Task: estimate the HSE06-D3(BJ)//r2SCAN+rVV10 result for the reaction [C6H4N3]* + MoO2Cl2 → Cl* + [C6H4N3]MoO2Cl at a full inhibitor layer of benzotriazole (bound by benzotriazole + OH* → C6H4N3* + H2O; 2.1 per nm²) on amorphous SiO2 surface with an OH density of 4.1 nm⁻² (lateral cell area: 1.45 nm²) (remark: not checked against measurements; an unconfirmed saddle; one patch of a glass that a learned potential made; the slab has a lower form).
Answer: TS energy relative to separated reactants 0.20 eV and activation barrier from the adsorbed state 1.40 eV